Mg2ZrVN4 (space group P2/m) | r²SCAN | DOS within ~0.2 eV of EF 0.392 states/eV per atom
Ba3Ga3Si2SbO14 (space group P321) | TASK | absorption edge at α = 10 μm⁻¹ 6.006 eV | optical reflectance for 589 nm light 6.508 % | refractive index at a wavelength of 589 nm 1.685 | Im(ñ) at 589 nm 0.000 | refractive index at a wavelength of 193 nm 1.868 | Im(ñ) at 193 nm 0.241
Mg2Zn2STe3 (space group R3m) | r²SCAN | effective mass of electrons 0.18 m₀
Au2In2Te3S (space group C2) | PET-OMAD-S (machine-learned potential) (remark: without LO-TO splitting) | highest Γ-point phonon frequency 295 1/cm
GeNiSi (space group Pnma) | LDA | DOS within ~0.4 eV of EF 0.319 states/eV per atom
Ta3Co2Ga3 (space group P-62m) | r²SCAN | calculated bandgap energy 0.00 eV
Li2MgSiS4 (space group I-4), -2% biaxial strain in the (001) plane | r²SCAN (remark: doubtful) | hole effective mass mh* harmonically averaged over directions 1.910 m₀
Co3In2 (space group P-3m1) | HSE06 | DOS within ~0.2 eV of EF 0.302 states/eV per atom | spin polarization P close to the Fermi level -33.07 % | maximum atom-resolved spin moment 2.071 Bohr magnetons
Nb8Al (space group I4/mmm), on the lattice of Nb8In | r²SCAN | DOS within ~0.2 eV of EF 1.075 states/eV per atom | Voigt–Reuss–Hill shear modulus 19.32 GPa | E_Hill 55.49 GPa | single-crystal elastic constant C11 166.7 GPa | single-crystal elastic constant C12 154.2 GPa | single-crystal elastic constant C13 116.7 GPa
C4F6 (space group R-3m) | r²SCAN | calculated direct gap Eg,dir 6.554 eV
Ag2CuSbSe4 (space group Fmm2) | PBEsol | cell volume per atom 25.0 Å^3/atom
CrTe2 (space group Pnnm) | PBEsol (remark: not the ground state) | cell volume per atom 23.1 Å^3/atom
Na2InBiI6 (space group R3), +1% biaxial strain in the (0001) plane | GLLB-SC | hole effective mass mh* harmonically averaged over directions 0.530 m₀
Ti3AuIn2 (space group P4/mmm), +3% biaxial strain in the (001) plane | HSE06 | DOS within ~0.2 eV of EF 0.554 states/eV per atom
RbNa2Bi (space group Pmmn) | r²SCAN (remark: without LO-TO splitting) | highest Γ-point phonon frequency 186 1/cm
CrGeF4 (space group C2/c) | PET-OMat-S (machine-learned potential) (remark: not the ground state; without LO-TO splitting) | highest Γ-point phonon frequency 442 1/cm